Calculated properties

Within r2SCAN meta-GGA, orthorhombic CsPbBr3 is found to have a median optical transition energy of 6.380 eV.

Within r2SCAN meta-GGA, MgSiO3 post-perovskite ((001) plane strained biaxially by -1%) is found to have a median optical transition energy of 14.66 eV, a strain energy per atom of 3.091 meV atom⁻¹ and an avg. in-plane stress (+ = tension) of -5.679 GPa.

Within DFT (PBEsol), ordered La2Ti0.5Zr0.5O5 [Amm2] is found to have a median optical transition energy of 7.602 eV.

4H-ZnS [P63mc] was studied in G0W0+BSE, where its median optical transition energy equals 6.236 eV.

CsBrI6 [R-3m] was studied in HSE06+BSE, where its median optical transition energy equals 2.621 eV.

Ba3ZnSe4 [R-3c] (uniaxially strained by +0.8% along [0001]) was studied in r2SCAN meta-GGA, where its median optical transition energy equals 5.913 eV, its strain energy per atom equals 0.316 meV atom⁻¹ and its uniaxial stress (tension positive) equals 0.440 GPa.

ordered Mg2Zn0.5Hg0.5As2 [P3m1] (uniaxially strained by -1.5% along [0001]) was studied in TASK, where its median optical transition energy equals 4.594 eV.

ZnO2 [Pa-3] (+3% uniaxial strain along [110]) was studied in TASK, where its median optical transition energy equals 11.27 eV.

Within AK13, ordered CuIn0.5Al0.5Se2 [Fmm2] is found to have a median optical transition energy of 5.109 eV.

Within DFT (PBEsol), AlB4N3P2 [R3m] is found to have a median optical transition energy of 7.166 eV.

ZrSeTe [I212121] (uniaxially strained by +0.5% along [010]) was studied in r2SCAN meta-GGA, where its median optical transition energy equals 3.832 eV.

Within r2SCAN meta-GGA, Bi4Ti3O12 [I4/mmm] (external pressure of 7.5 GPa) is found to have a median optical transition energy of 6.264 eV.

Within TM, Al2B6N5P3 [P3m1] (uniaxially strained by +1% along [1-100]) is found to have a median optical transition energy of 7.116 eV.

Within DFT-LDA, rhombohedral AgBiSe2 [R-3m] (external pressure of 1.5 GPa) is found to have a median optical transition energy of 2.164 eV.

CuAlSnSe4 [I-4] was studied in DFT (PBEsol), where its median optical transition energy equals 3.541 eV.

KBrI6 [R-3m] was studied in DD-RSH-CAM (remark: doubtful), where its median optical transition energy equals 4.234 eV.

CoPS [Pmn21] was studied in mBEEF, where its median optical transition energy equals 3.781 eV.

Within r2SCAN meta-GGA, PbTe [P63/mmc] (uniaxially strained by +2% along [0001]) is found to have a median optical transition energy of 2.639 eV, a strain energy per atom of 2.294 meV atom⁻¹ and a uniaxial stress (tension positive) of 1.041 GPa.

PbBi2HfO6 [R3] was studied in HSE06+BSE, where its median optical transition energy equals 5.682 eV.

CN6O [Pnma] (at 2 GPa) was studied in rev-vdW-DF2, where its median optical transition energy equals 6.079 eV.

SnTiO3 [R-3c] was studied in HSE06 hybrid DFT, where its median optical transition energy equals 6.252 eV.

Within TASK, W3MoO12 [I4mm] is found to have a median optical transition energy of 5.469 eV.

Within mBJ, ordered Sc0.625Ga0.375N [C222] is found to have a median optical transition energy of 6.277 eV.

PbTiGeO5 [C2/c] (external pressure of 16 GPa) was studied in DFT (PBEsol), where its median optical transition energy equals 6.119 eV.

AgCuSO4 [I-4] was studied in DFT (PBEsol), where its median optical transition energy equals 7.715 eV.

LiCa2AgCl6 [R3] (external pressure of 1.5 GPa) was studied in LAK, where its median optical transition energy equals 10.04 eV.

Ag3CuS2 [I41/a] ((001) plane strained biaxially by +1.6%) was studied in r2SCAN meta-GGA, where its median optical transition energy equals 4.145 eV, its strain energy per atom equals 0.930 meV atom⁻¹ and its avg. in-plane stress (+ = tension) equals 0.572 GPa.

Within revTPSS, KAlSe2 [I4/mcm] (+2.4% biaxial strain in the (001) plane, other dimensions held) is found to have a median optical transition energy of 6.145 eV, a strain energy per atom of 4.667 meV atom⁻¹ and an avg. in-plane stress (+ = tension) of 1.137 GPa.

Within r2SCAN meta-GGA, CuNbO3 [P21/c] ((100) plane strained biaxially by +1.6%) (remark: doubtful: two programs disagree under PBEsol) is found to have a median optical transition energy of 3.224 eV.

MgC2 [P42/mnm] ((001)-plane biaxial strain: +1.6%, cell clamped out of plane) was studied in r2SCAN meta-GGA, where its median optical transition energy equals 7.143 eV, its strain energy per atom equals 4.793 meV atom⁻¹ and its avg. in-plane stress (+ = tension) equals 3.709 GPa.

HfPtS3Te [P3m1] (uniaxially strained by +3% along [0001]) was studied in rev-vdW-DF2, where its median optical transition energy equals 2.624 eV, its strain energy per atom equals 1.476 meV atom⁻¹ and its uniaxial stress (tension positive) equals 0.759 GPa.

orthorhombic SiS2 ((010) plane strained biaxially by -4.5%) was studied in r2SCAN+D4, where its median optical transition energy equals 8.017 eV.